DFT results

PET-MAD-S 1.6 (machine-learned potential) gives AuGa2 in Fm-3m, no. 225 (remark: without LO-TO splitting) a highest zone-center phonon of 141 cm⁻¹.
AM05 gives FeTe in P63/mmc, no. 194 (same cell size and shape as MnTe) a density of states within about 0.2 eV of the Fermi level of 1.873 states/eV per atom and a largest spin moment on one atom of 3.091 μB. Measurements on unstrained FeTe (P4/nmm) find an ordered moment of 2 μB (for Fe, approximate, slightly off-stoichiometric).
LDA predicts that CdPbSSe in R3m, no. 160 has a calculated band gap of 0.68 eV.
PBE predicts that cubic PbHfO3 in Pm-3m (started as Pm-3m) has a shear modulus (Hill average) of 86.06 GPa, a Young's modulus (Hill average) of 220.1 GPa, an elastic constant C11 of 324.5 GPa, an elastic constant C12 of 86.47 GPa and an elastic constant C44 of 69.11 GPa.
PBEsol predicts that CsNaCd8Bi6 in Pmmm, no. 47 (+1.5% equibiaxial strain in (001)) has a calculated band gap of 0.00 eV.
RPBE gives InGa3P4 in R3m, no. 160 (+2.4% uniaxial deformation along [1-100]) an electron effective mass of 0.09 electron masses.
PBEsol predicts that NbW2Mo2 in Fmmm, no. 69 (+2% equibiaxial strain in (100)) has a lattice constant a of 3.117 Å, a lattice constant b of 4.565 Å, a lattice constant c of 22.88 Å, a density of 13.31 g/cm³, a mean distance to the nearest neighbour of 2.733 Å and a shortest distance from Nb to its first shell of neighbours of 2.764 Å.
RPBE+SOC gives an isolated sheet of SnGeSe4 an ionization energy of 5.62 eV.
Stillinger-Weber (force field) gives Hg5Se2Te3 in R3m (+3% biaxial strain in the (001) plane) a lowest optical phonon at the zone centre (negative if imaginary) of 22.32 cm⁻¹.
PET-MAD-S 1.6 (machine-learned potential) predicts that Li2PdAu in Fm-3m, no. 225 has a lowest optical phonon at the zone centre (negative if imaginary) of 117.6 cm⁻¹.
PET-OMat-S (machine-learned potential) gives Ge5C3 in P3m1, no. 156 a lowest optical phonon at the zone centre (negative if imaginary) of 42.71 cm⁻¹.
r2SCAN predicts that SrFeSiO2 in P4/mmm (remark: doubtful: it includes the strain energy of another functional's geometry) has a formation energy of -0.74 eV per atom.